Si•(O₂Si) dangling bond near the Si(111)/SiO<sub>2</sub> boundary, 1.4 Å into the amorphous SiO2 from interface 1, total charge 0, reaction: Si• + NH3 → Si-NH2 + H by r²SCAN (remark: one path at one site in one model; the bonds that change differ from those named; the released atom ends up bonded, not free; only one step of a longer route, starting from an intermediate; not checked against measurements) -> E<sub>TS</sub> − E(DB⁰) − E(NH<sub>3</sub>, gas) -0.54 eV
O_2Ge≡Si• near the interface of SiO<sub>2</sub> on Ge(001), 1.1 Å into the amorphous SiO2 from interface 2, total charge 0, reaction: Si• + NH3 → Si-NH2 + H by r²SCAN (remark: one path at one site in one model; the bonds that change differ from those named; the released atom ends up bonded, not free; not checked against measurements) -> E<sub>TS</sub> − E(DB⁰) − E(NH<sub>3</sub>, gas) 0.07 eV
arsenic dangling bond with two Ga back-bond neighbors near the interface between Al<sub>2</sub>O<sub>3</sub> and As-terminated GaAs(001), 0.7 Å into the GaAs from interface 1, the upper As-terminated (001) face of GaAs against Al2O3, total charge 0, reaction: among the atoms of As• + NH3, a step that breaks As-As, Al-N and N-H and forms As-N, As-H and Al-N by RPBE (remark: one path at one site in one model; a more direct path may be much lower; not checked against measurements) -> E<sub>TS</sub> − E(DB⁰) − E(NH<sub>3</sub>, gas) 2.68 eV